- CaRhSi$_{2}$ (Pnma, orthorhombic): r²SCAN spectral reflectance R(λ) at 450 nm 41 %, spectral reflectance R(λ) at 550 nm 55 %, spectral reflectance R(λ) at 633 nm 58 %, spectral reflectance R(λ) at 650 nm 58 %
- NiZrS2 (Pnma): r²SCAN spectral reflectance R(λ) at 450 nm 37 %, spectral reflectance R(λ) at 550 nm 37 %, spectral reflectance R(λ) at 633 nm 42 %, spectral reflectance R(λ) at 650 nm 42 %
- Sc$_{2}$Pd$_{2}$Ge$_{3}$ (Cmcm, orthorhombic): r²SCAN spectral reflectance R(λ) at 450 nm 50 %, spectral reflectance R(λ) at 550 nm 50 %, spectral reflectance R(λ) at 633 nm 50 %, spectral reflectance R(λ) at 650 nm 51 %
- MgNi2Ga (Fm-3m): r²SCAN spectral reflectance R(λ) at 450 nm 30 %, spectral reflectance R(λ) at 550 nm 49 %, spectral reflectance R(λ) at 633 nm 53 %, spectral reflectance R(λ) at 650 nm 54 %
- Zr$_{3}$Pd$_{2}$In$_{3}$ (P-62m, hexagonal): r²SCAN spectral reflectance R(λ) at 450 nm 49 %, spectral reflectance R(λ) at 550 nm 54 %, spectral reflectance R(λ) at 633 nm 55 %, spectral reflectance R(λ) at 650 nm 55 %
- Sc$_{2}$IrAg (Fm-3m, cubic): r²SCAN spectral reflectance R(λ) at 450 nm 34 %, spectral reflectance R(λ) at 550 nm 41 %, spectral reflectance R(λ) at 633 nm 52 %, spectral reflectance R(λ) at 650 nm 52 %
- Ba2PdAu3Sb4 (P-4m2): r2SCAN+rVV10 spectral reflectance R(λ) at 450 nm 48 %, spectral reflectance R(λ) at 550 nm 44 %, spectral reflectance R(λ) at 633 nm 43 %, spectral reflectance R(λ) at 650 nm 43 %
- CaCu$_{2}$P$_{2}$ (I4/mmm, tetragonal): r²SCAN spectral reflectance R(λ) at 450 nm 42 %, spectral reflectance R(λ) at 550 nm 46 %, spectral reflectance R(λ) at 633 nm 44 %, spectral reflectance R(λ) at 650 nm 44 %